Calculations on tetragonal ordered Hf0.75Ti0.25O2 (No. 115) with DFT (PBEsol) yield a lowest ω_opt(Γ) (< 0 if imaginary) of -162.2 cm^-1 and a mean electronic dielectric constant ε∞ of 5.963. Calculations on rhombohedral ordered AlP0.2As0.8 (No. 160) (under biaxial strain of +1% in the (0001) plane, other dimensions fixed) with DFT (PBEsol) yield a lowest ω_opt(Γ) (< 0 if imaginary) of 52.15 cm^-1, a mean electronic dielectric constant ε∞ of 9.397 and a directionally averaged long-wavelength refractive index of 3.065. With Stillinger-Weber (force field), we obtain for cadmoselite (cadmium selenide) (same cell size and shape as CdS) a lowest ω_opt(Γ) (< 0 if imaginary) of 76.77 cm^-1. Calculations on tetragonal strontium titanate (No. 140) (uniaxial strain ε = +1% along [001]) with DFT (PBEsol) yield a lowest ω_opt(Γ) (< 0 if imaginary) of -133.4 cm^-1. With PET-OMAD-S (machine-learned potential), we obtain for tetragonal BST50 (BaSrTi2O6) (No. 99) a lowest ω_opt(Γ) (< 0 if imaginary) of -86.00 cm^-1. Calculations on orthorhombic BaHfGe2O7 (No. 74) with SevenNet-l3i5+D3(BJ) (machine-learned potential) yield a lowest ω_opt(Γ) (< 0 if imaginary) of -120.0 cm^-1. Experiment gives CdF2 (Fm-3m) an electronic permittivity of 2.4 (fluorite) and a refractive index of 1.56 (at 589 nm, 298 K). Calculations on fluorite cadmium fluoride with DFT-LDA yield a lowest ω_opt(Γ) (< 0 if imaginary) of 245.1 cm^-1, a mean electronic dielectric constant ε∞ of 2.884, a directionally averaged long-wavelength refractive index of 1.698 and a birefringence (ne − no) of 0.000. With PET-MAD-S 1.6 (machine-learned potential), we obtain for tetragonal LaYNi2S6 (No. 123) a lowest ω_opt(Γ) (< 0 if imaginary) of -102.0 cm^-1. Calculations on SiO2 (Fd-3m) (-2.4% uniaxial strain along [111]) with DFT (PBEsol) yield a lowest ω_opt(Γ) (< 0 if imaginary) of -121.6 cm^-1. With DFT (PBEsol), we obtain for rhombohedral CdInAlO4 (No. 160) (-1.5% strain along the [0001] axis, no transverse cell relaxation) a lowest ω_opt(Γ) (< 0 if imaginary) of 67.23 cm^-1. Calculations on rhombohedral PrY (No. 166) with PET-OMat-S (machine-learned potential) (remark: not the ground state) yield a lowest ω_opt(Γ) (< 0 if imaginary) of 58.47 cm^-1. With DFT (PBEsol), we obtain for orthorhombic SnHfO4 (No. 30) (same cell size and shape as SnGeO4) a lowest ω_opt(Γ) (< 0 if imaginary) of -73.09 cm^-1, a mean electronic dielectric constant ε∞ of 4.534 and a directionally averaged long-wavelength refractive index of 2.129. With PET-MAD-S 1.6 (machine-learned potential), we obtain for SnGe (P63mc) a lowest ω_opt(Γ) (< 0 if imaginary) of 46.14 cm^-1. Calculations on tetragonal Re2TeMoO12 (No. 99) with SevenNet-0 (machine-learned potential) yield a lowest ω_opt(Γ) (< 0 if imaginary) of -110.0 cm^-1. With PET-OMat-S (machine-learned potential), we obtain for orthorhombic ordered Mg0.75Zn0.25O (No. 65) (uniaxial strain ε = -0.8% along [010]) a lowest ω_opt(Γ) (< 0 if imaginary) of 142.7 cm^-1. Calculations on tetragonal aluminum niobate (AlNbO4) (No. 115) with r2SCAN meta-GGA yield a lowest ω_opt(Γ) (< 0 if imaginary) of 13.57 cm^-1. With PET-OMat-S (machine-learned potential), we obtain for gamma-molybdenum monocarbide (No. 187) (at 6 GPa) a lowest ω_opt(Γ) (< 0 if imaginary) of 567.8 cm^-1. With MACE-MPA-0 (machine-learned potential), we obtain for trigonal YSc5N6 (No. 164) a lowest ω_opt(Γ) (< 0 if imaginary) of 100.2 cm^-1. With DFT (PBEsol), we obtain for orthorhombic CaSrSn2O6 (No. 38) a lowest ω_opt(Γ) (< 0 if imaginary) of -88.91 cm^-1. With r2SCAN meta-GGA, we obtain for Ta2MoLi (Fm-3m) a lowest ω_opt(Γ) (< 0 if imaginary) of 107.0 cm^-1. With DFT (PBE), we obtain for a sheet of SnO (+4.8% uniaxial strain along a shortest lattice vector) a lowest ω_opt(Γ) (< 0 if imaginary) of 99.88 cm^-1. With DFT (PBE), we obtain for 4H-germanium (under biaxial strain of +2.25% in the (0001) plane, other dimensions fixed) a lowest ω_opt(Γ) (< 0 if imaginary) of 45.61 cm^-1. With PET-MAD-S 1.6 (machine-learned potential), we obtain for orthorhombic NaLiB2F8 (No. 38) a lowest ω_opt(Γ) (< 0 if imaginary) of -28.94 cm^-1. With PET-OMat-S (machine-learned potential), we obtain for Mn3Co3Sn2 (P-4m2) a lowest ω_opt(Γ) (< 0 if imaginary) of 92.44 cm^-1. With PBE+D3(BJ), we obtain for hexagonal SnMoS4 (No. 187) (under biaxial strain of -0.75% in the (0001) plane) a lowest ω_opt(Γ) (< 0 if imaginary) of 35.38 cm^-1. With MACE-MPA-0 (machine-learned potential), we obtain for tetragonal ScPb2NbO6 (No. 123) a lowest ω_opt(Γ) (< 0 if imaginary) of -208.9 cm^-1. With DFT (PBE), we obtain for orthorhombic titanium monosilicide (TiSi) (No. 65) a lowest ω_opt(Γ) (< 0 if imaginary) of 122.6 cm^-1. Calculations on trigonal selenium (No. 154) (under biaxial strain of -3.6% in the (0001) plane, other dimensions fixed) with r²SCAN+rVV10 yield a lowest ω_opt(Γ) (< 0 if imaginary) of 124.5 cm^-1. Calculations on trigonal In2Ga2SSe3 (No. 156) (uniaxial strain ε = -2% along [11-20]) with SevenNet-0+D3(BJ) (machine-learned potential) yield a lowest ω_opt(Γ) (< 0 if imaginary) of 15.93 cm^-1. Calculations on orthorhombic Pb3ZrTi2O9 (No. 35) with SevenNet-0 (machine-learned potential) yield a lowest ω_opt(Γ) (< 0 if imaginary) of 41.75 cm^-1. With PBE+D3(BJ), we obtain for trigonal In3GaTe2Se2 (No. 156) (uniaxial strain ε = -3% along [1-100]) a lowest ω_opt(Γ) (< 0 if imaginary) of 16.40 cm^-1. With MACE-MPA-0+D3(BJ) (machine-learned potential), we obtain for tetragonal CaSrHf2O6 (No. 123) a lowest ω_opt(Γ) (< 0 if imaginary) of -134.2 cm^-1.